Simulation summary

amorphous SiO2 with 4.1 OH per nm², band of the bend of OH bonded to Si (mixed with the Si-O stretch of OH bonded to Si; the higher in wavenumber of 2 such; one mode per cell) at the reacting site before the step O-H* + O-HfBr3* → (O)2HfBr2* + HBr (earlier: HfBr4 binds at O-H and loses Br as HBr), 1.5 nm² cell by rev-vdW-DF2 (remark: not checked against measurements; one small patch, and a learned potential made the glass) → infrared intensity (per cell, field normal to the surface) 3.7 km/mol
clean silicon (111)-2×2 with adatoms, band of the bend of SiH bonded to two Cl and Si (the higher in wavenumber of 2 such; one mode per cell) at the reacting site after the step SiH2Cl2(g) → SiHCl2* + H* (at an adatom and the nearest rest atom (bare Si and bare Si)), 1.5 nm² surface cell by GGA-PBEsol (remark: not checked against measurements; the product may have lower forms; rough, from few k-points) → infrared intensity (per cell, summed over both in-plane directions) 55 km/mol